According to r²SCAN+rVV10, a perovskite SrZrO3 supercell of 8 formula units with 2 Zr replaced by Y and 1 O removed (unstressed, most stable arrangement identified, Pm space group) (remark: not checked against measurements) has an average Sr–ligand bond length of 2.650 Å, a minimum bond length around Sr of 2.428 Å, an ECoN(Sr) of 7.1, a greatest distance of any Sr atom from its ideal site of 0.32 Å, an average Zr–ligand bond length of 2.104 Å and a minimum bond length around Zr of 2.081 Å.